PbB4O7 (Pmn21), vacancy on the Pb sublattice; r2SCAN with HSE06 band edges; charge-state transition level (1-/2-) referenced to the VBM: 1.24 eV; charge-state transition level (1-/2-) under the CBM: 4.39 eV
Y2ZnSe4 spinel, N substitutional on Se; r2SCAN+rVV10 with HSE06 band edges; charge-state transition level (1+/1-) referenced to the VBM: 0.20 eV; charge-state transition level (1+/1-) under the CBM: 0.86 eV
CaZrV2O8 (I-4m2), Mo on V's site, site 2b at 0 0 0.5; r2SCAN with HSE06 band edges (remark: further charges may be stable); charge-state transition level (1+/0) referenced to the VBM: 3.54 eV; charge-state transition level (1+/0) under the CBM: 0.44 eV
zinc blende GaAs, complex formed by a vacancy on the As sublattice and a S substitutional on As; r²SCAN (remark: the host may rearrange around S_As–v_As(0); S_As–v_As can rearrange into a lower defect); charge-state transition level (2+/0) referenced to the VBM: 0.24 eV
orthorhombic MgGeN2, vacancy on the N sublattice, site 4a at 0.1 0.14 0.41; HSE06; charge-state transition level (3+/2+) referenced to the VBM: 0.50 eV; charge-state transition level (3+/2+) under the CBM: 3.64 eV; charge-state transition level (2+/1+) referenced to the VBM: 0.50 eV; charge-state transition level (2+/1+) under the CBM: 3.64 eV; charge-state transition level (1+/0) referenced to the VBM: 2.81 eV; charge-state transition level (1+/0) under the CBM: 1.33 eV
YAgMgF6 (P42nm), Zr on Y's site; r2SCAN with HSE06 band edges; charge-state transition level (1+/0) referenced to the VBM: 3.92 eV; charge-state transition level (1+/0) under the CBM: 1.01 eV; charge-state transition level (0/1-) referenced to the VBM: 4.40 eV; charge-state transition level (0/1-) under the CBM: 0.53 eV
V2Te2O9 (P21/c), O interstitial; HSE06; charge-state transition level (4+/3+) referenced to the VBM: 0.64 eV; charge-state transition level (4+/3+) under the CBM: 2.59 eV; charge-state transition level (3+/2+) referenced to the VBM: 0.66 eV; charge-state transition level (3+/2+) under the CBM: 2.57 eV; charge-state transition level (2+/0) referenced to the VBM: 1.25 eV; charge-state transition level (2+/0) under the CBM: 1.99 eV
bixbyite Sc2O3, complex formed by a vacancy on the O sublattice and a N substitutional on O; PBE0 (remark: at or just beyond a band edge in HSE06); charge-state transition level (1-/2-) referenced to the VBM: 6.10 eV; charge-state transition level (1-/2-) under the CBM: 0.36 eV